First-principles data

At the rev-vdW-DF2 level, Mo2S2TeSe in P3m1 (uniaxial ε_[11-20] = +1%, ε_⊥ = 0) shows an average distance from each atom to its closest neighbor of 2.492 Å, a shortest Te–neighbor distance in the first coordination shell of 2.713 Å and a maximum first-shell bond length around tellurium of 2.720 Å.
According to DFT (PBEsol), Ruddlesden-Popper strontium orthostannate in I4/mmm (ε_biax = +1% in the (001) plane, all other strains zero) has an average distance from each atom to its closest neighbor of 2.151 Å, a shortest Sr–neighbor distance in the first coordination shell of 2.389 Å and a maximum first-shell bond length around strontium of 2.389 Å.
At the DFT (PBE) level, Cr3Si-type Mo3Pt (ε_biax = +2% in the (111) plane, all other strains zero) shows an average distance from each atom to its closest neighbor of 2.612 Å, a shortest Pt–neighbor distance in the first coordination shell of 2.835 Å and a maximum first-shell bond length around platinum of 2.841 Å.
According to DFT (PBEsol), a sheet of CrNb2S6 has an average distance from each atom to its closest neighbor of 2.371 Å, a z_max − z_min of the atomic positions of 3.639 Å, a lattice parameter a of 3.204 Å, a b-axis lattice constant of 17.89 Å and a mean Cr-site bond distance (CN = 4) of 2.292 Å.
At the DFT (PBEsol) level, a two-dimensional crystal of RuNiCl6 (biaxial in-plane strain ε = +0.5%) shows an average distance from each atom to its closest neighbor of 2.281 Å, a z_max − z_min of the atomic positions of 2.522 Å, a shortest Cl–neighbor distance in the first coordination shell of 2.275 Å and a maximum first-shell bond length around chlorine of 2.317 Å.
According to DFT (PBE), PbGeSiO6 in P2 (at the lattice parameters of SnGeSiO6) has an average distance from each atom to its closest neighbor of 1.724 Å and a mean Pb-site bond distance (CN = 4) of 2.070 Å.
According to DFT (PBE), a sheet of MoTaSe4 has an average distance from each atom to its closest neighbor of 2.569 Å, a z_max − z_min of the atomic positions of 3.353 Å, a lattice parameter a of 3.406 Å, a b-axis lattice constant of 5.906 Å and a mean Ta-site bond distance (CN = 6) of 2.592 Å.
According to DFT (PBEsol), RbNaCO3 in P3m1 (uniaxial ε_[0001] = -1.5%, ε_⊥ = 0) has an average distance from each atom to its closest neighbor of 1.749 Å, a shortest Na–neighbor distance in the first coordination shell of 2.400 Å and a maximum first-shell bond length around sodium of 3.413 Å.
According to r2SCAN meta-GGA, InB2PAs2 in P3m1 (at the lattice parameters of GaB2PAs2) has an average distance from each atom to its closest neighbor of 2.044 Å and a mean In-site bond distance (CN = 4) of 2.393 Å.
At the DFT (PBE) level, Pb2SSe in P21/m (+2.4% uniaxial strain along [001], other dimensions held) shows an average distance from each atom to its closest neighbor of 3.046 Å, a shortest Pb–neighbor distance in the first coordination shell of 3.008 Å and a maximum first-shell bond length around lead of 3.156 Å.
According to DFT (PBE), ordered Ge0.2Si0.8C in I-4m2 (ε_biax = +2.4% in the (001) plane, all other strains zero) has an average distance from each atom to its closest neighbor of 1.938 Å, a shortest Ge–neighbor distance in the first coordination shell of 2.000 Å and a maximum first-shell bond length around germanium of 2.000 Å.
At the DFT (PBE) level, BiNiO3 in R3c (+4.5% biaxial strain in the (11-20) plane, other dimensions held) shows an average distance from each atom to its closest neighbor of 2.075 Å, a shortest Ni–neighbor distance in the first coordination shell of 1.994 Å and a maximum first-shell bond length around nickel of 2.100 Å.